DFT results

| formula | case | method | remark | result |
|---|---|---|---|---|
| neutral C atom interacting with a neutral Ni atom in vacuum | lowest state found, referenced to the free atoms | scalar-relativistic MP2 | not checked against measurements | interaction energy at a separation of 0.35 Å 945.6 eV; interaction energy at a separation of 0.4 Å 677.1 eV; interaction energy at a separation of 0.45 Å 489.6 eV; interaction energy at a separation of 0.5 Å 353.0 eV; interaction energy at a separation of 0.6 Å 179.6 eV; interaction energy at a separation of 0.7 Å 93.49 eV |
| gaseous TiCpCl3 | - | ωB97X-D3(BJ) | - | μ_tot 4.82 D |